Calculated properties

HSE06 fit to orders, Monte Carlo run on rhombohedral Ni6O5F2 [R-3m, #166], transition: Néel (remark: from a model that lacks a coupling along its rows) finished: Néel temperature by the fit to orders in HSE06 = 276 K
r²SCAN run on orthorhombic Ag2Zn2SiO5 [Cmcm, #63] finished: volume = 15.5 Å³/atom
r²SCAN run on monoclinic Tl2SrAs2O7 [C2, #5] finished: shear modulus = 15 GPa, Young's modulus = 41 GPa
r²SCAN run on Re2Si [Pnma] finished: density = 16.12 g/cm³, energy above competing phases = 19 meV/atom, cohesive energy = 6.82 eV/atom, states at Fermi level = 0.52 per eV per atom
r2SCAN+U run on cubic BaFe6O10 [F23, #196] finished: energy of formation = -1.78 eV/atom
r²SCAN run on tetragonal FeCo4SiB2(111) surface [I4/mcm, #140] finished: surface energy = 2.33 J/m2
r²SCAN run on tetragonal Mn4Pt3Al4 [P4/mmm, #123] finished: density = 9.11 g/cm³, cohesive energy = 4.76 eV/atom, states at Fermi level = 0.38 per eV per atom
r2SCAN+U run on monoclinic BeMnF6 [Cc, #9], species: F2, start: crystal finished: mass that the first step gives off as F2 = 10.7 %
r2SCAN+DMFT at 600 K, paramagnetic run on rhombohedral MgNbO3 [R3c, #161], double counting: following, bands: r2scan, kelvin: 600 finished: paramagnet's gap by DMFT = 0.0 eV, paramagnet's largest lasting local moment along one axis by DMFT = 0.60 μB
r²SCAN run on tetragonal La3Mn2C3 [I4/mmm, #139] finished: bulk modulus = 87 GPa
HSEsol run on tetragonal Cs2Cd5Te6 [P-4m2, #115] finished: energy of formation = -0.66 eV/atom
r2SCAN+U run on orthorhombic Ti2GeO3 [Cmc21, #36] finished: largest atomic moment = 0.65 μB, magnetisation = 0.00 T
r²SCAN run on tetragonal manganese disilicide [P4/mmm, #123] finished: energy of formation = -0.19 eV/atom
r2SCAN+rVV10 run on TaCN3 [R32] finished: calculated band gap = 0.68 eV
r²SCAN run on monoclinic LuMoO3 [P21/c, #14] finished: density = 8.93 g/cm³, energy above competing phases = -13 meV/atom, cohesive energy = 6.61 eV/atom
spin-polarised G0W0@r2SCAN run on hexagonal RbFeSiO4 [P63, #173], start: r²SCAN finished: margin from the conduction edge up to the lowest empty d level by G0W0 from r2SCAN = 0.00 eV